a-InGaZnO4 obtained at a quenching rate of 3 K ps⁻¹, Ga atom (bonded to 5 O at 1.86 to 2.29 Å), defect-free, quenched sample 1; r2SCAN (remark: such values missed their lab check; a learned potential made the glass); gallium-71 quadrupolar coupling C_Q: 13.6 MHz; electric-field-gradient (EFG) asymmetry η: 0.74